HCO on the Ir(111) surface at a hexafluoroacetylacetonate precoverage of 1.9 nm⁻², 1.61 nm² cell, hfac: hexafluoroacetylacetonate by rev-vdW-DF2 (remark: this method missed its lab check on clean surfaces) → energy of formation from CH4(g), H2O(g) and H2(g) 1.21 eV
wurtzite AlN in P63mc, Re on Al's site, net spin 0 μB at charge 0 and 1 μB at charge -1, in a metastable form at charge -1 by r²SCAN (remark: such values missed their lab check) → relaxation energy in charge state 0, from the equilibrium geometry of charge state -1 0.75 eV, S (q = 0, from the q = -1 geometry) 13, energy of the effective phonon mode at charge 0, 1D configuration coordinate for the 0/-1 transition 47 meV, relaxation energy in charge state -1, from the equilibrium geometry of charge state 0 0.67 eV, S (q = -1, from the q = 0 geometry) 13, energy of the effective phonon mode at charge -1, 1D configuration coordinate for the 0/-1 transition 42 meV